tetragonal YCoSi (space group P4/nmm, No. 129) was studied in r²SCAN+SOC, where its density of states within about 0.2 eV of the Fermi level equals 0.529 states/eV per atom, its largest spin moment on one atom equals 0.175 μB and its largest orbital moment on one atom, in size equals 0.003 μB.

Within rMS-RPBEl, orthorhombic SrCaPdGa (space group Amm2, No. 38) is found to have a density of states within about 0.2 eV of the Fermi level of 0.573 states/eV per atom and a mean Fermi velocity of 4.887 10⁵ m/s.

MoTi4C5 (space group I4/m) was studied in SCAN, where its density of states within about 0.2 eV of the Fermi level equals 0.282 states/eV per atom.

Within DFT (PBEsol), rhombohedral LaAuPd2 (space group R3m, No. 160) (lattice parameters set to LaAuCu2 values) is found to have a density of states within about 0.2 eV of the Fermi level of 0.578 states/eV per atom and a mean Fermi velocity of 3.798 10⁵ m/s.

Within DFT (r2SCAN), orthorhombic Mg3Zn2Cu (space group Cmmm, No. 65) (lattice parameters set to Mg3Au2Cu values) is found to have a density of states within about 0.2 eV of the Fermi level of 0.281 states/eV per atom.

YTiNb2Ge2 (space group P4mm) was studied in optB86b-vdW, where its density of states within about 0.2 eV of the Fermi level equals 0.842 states/eV per atom.

NbCu5 (space group F-43m) (at 6 GPa) was studied in hybrid DFT (HSE06), where its density of states within about 0.2 eV of the Fermi level equals 0.358 states/eV per atom.

rhombohedral Zr2CO (space group R-3m, No. 166) (at 2 gigapascals) was studied in DFT (LDA), where its density of states within about 0.2 eV of the Fermi level equals 0.291 states/eV per atom and its mean Fermi velocity equals 6.940 10⁵ m/s.

Within r²SCAN+SOC, TiNb2WP4 (space group Pmm2) is found to have a density of states within about 0.2 eV of the Fermi level of 0.268 states/eV per atom.

MnFe3 (space group P63/mmc) was studied in PBEsol+SOC, where its density of states within about 0.2 eV of the Fermi level equals 1.187 states/eV per atom, its largest spin moment on one atom equals 3.393 μB and its largest orbital moment on one atom, in size equals 0.060 μB.

Within r²SCAN+SOC, tetragonal CaScTiPt2 (space group I-4m2, No. 119) is found to have a density of states within about 0.2 eV of the Fermi level of 0.807 states/eV per atom.

ScSnTe (space group P4/nmm) (at 1 GPa) was studied in r²SCAN-L, where its density of states within about 0.2 eV of the Fermi level equals 0.489 states/eV per atom.